## fluorite CoSi2 Σ11 (113)[1-10] STGB containing Ag substituted for Co, 1.07 solute atoms per nm²
r²SCAN results
remark: not checked against measurements
minimum E_seg with respect to an equivalent bulk CoSi2 site (negative if bound): -0.80 eV

## missing oxygen atom in amorphous In-Zn oxide with an In-to-Zn atomic ratio of 1:1, 162-atom sample no. 2
r²SCAN results
remark: a learned potential made the glass; not checked against measurements
average site energy over all O sites, referenced to the lowest-energy configuration found, q = +2, local relaxation only: 1.27 eV
standard deviation of the site-resolved energy over all O sites for q = +2, each only locally relaxed: 0.52 eV

## a-SiO2 surface with OH coverage of 4.1 nm⁻², etch step (*O)2Si(OH)2 + H3PO4(g) → (*O)Si(OH)2(OPO(OH)2) + *OH (H3PO4 breaking the Si-O back bond; once the site has reacted with 1 H2O), at the Si that starts bonded to O at 1.61, O at 1.63, O at 1.63 and O at 1.63 Å, whose 1.63 Å bond breaks, 1.45 nm² cell
r²SCAN+rVV10 results
remark: one patch of a glass that a learned potential made; one site of one small amorphous model; the surface is metastable, as it has a lower form
new Si-O bond length in the product: 1.63 Å
new O-H bond length in the product: 1.02 Å

## SF6 adsorbed on bare Mo(110), coverage 0.89 per nm², intact
r²SCAN+rVV10 results
remark: this method missed its lab check; at best metastable, as a reacted form is lower in r2SCAN+rVV10
electronic adsorption energy ΔE_ads, exothermic negative: -0.28 eV

## amorphous ternary oxide containing gallium and zinc in a mole ratio of 1 to 1, Zn atom (bonded to 3 O; to 4 O without the defect; 2.62 Å from the defect) at an O vacancy (charge +2; the missing O was bonded to 2 Ga and 2 Zn; nearest metals Ga at 2.5 Å, Zn at 2.6 Å, Zn at 3.0 Å, Ga at 3.1 Å and Zn at 3.1 Å)
LAK on r²SCAN geometries results
remark: such values missed their lab check; a learned potential made the glass
⁶⁷Zn NMR quadrupolar coupling parameter C_Q: 52.8 MHz

## N-adatom 2×2 surface of AlN(0001), covered with H, reaction NH2(g) + H* → NH3(g) (abstraction by a radical) at a surface N adatom, 1.00 nm² cell
ωB97M-V//r²SCAN+rVV10 results
remark: not checked against measurements; the surface has already gained unpaired spins
adsorption energy before reaction (negative if bound): -1.83 eV

## TaN (Fm-3m), randomly placed C atoms on N sites, 12.0 per 100 lattice sites, or 24% of the N sites
GGA-PBEsol results
remark: the perfect host distorts too
ρ: 15.2 g/cm^3
volume change relative to the perfect crystal with the same number of lattice sites (uncertainty at least 0.5 percentage points): 1.3 %

## w-Al0.75Sc0.25N:Y with Y at 16.7% of cation sites, (0001) film at 0% biaxial strain, one quasi-random Al28Sc12Y8N48 cell
r²SCAN+rVV10 results
CN_eff(N): 3.6
mean bond length around N: 1.972 Å

## gaseous Si(NEt2)(OMe)3, name: (diethylamino)trimethoxysilane
ωB97M-V//ωB97X-D3(BJ) results
energy of the optimised cation relative to the vertically ionised molecule: -0.70 eV

## 5-layer stack of WS2 in AbA BcB CbC BcB CbC stacking, sites lettered from the bottom, anions in capitals
r²SCAN+rVV10 results
remark: not checked against measurements
mean on-site electrostatic potential of layer 5 with respect to that of layer 4 (layers labeled from the bottom): -6.9 mV
electron transfer into layer 5 from the underlying layer 4: 0.07 ×10¹² cm⁻²

## short-circuited metal-insulator-metal stack (metal: W(110), insulator: wurtzite Al0.75Sc0.25N(0001)), 8 cation planes thick, ordered alloy with zigzag chains of the rarer cation, bcc W strained to fit the film, abrupt single-domain model, at the interface that the polarization points away from
r²SCAN+rVV10 results
remark: not checked against measurements; the electrode is strained by up to 6.7%
areal density of contacts between scandium in the film and tungsten in the electrode: 12.5 per nm²
minimum d(Sc–W) across the interface (film Sc, electrode W): 2.84 Å
mean contact distance d(Sc_film–W_electrode): 3.31 Å

## bare W(110) surface, surface W atom (bonded to H and 10 W; level with the adsorbate-free surface's top heavy atom; one of 2 alike) beside reacted trisilylamine (split into H8NSi3 (on W) and H (on W)), coverage 0.88 per nm²
r²SCAN on r²SCAN+rVV10 geometries results
remark: other products may be lower
ground-state QTAIM charge of W: 0.09 e
Bader charge of W with the core hole (hole charge included): -0.48 e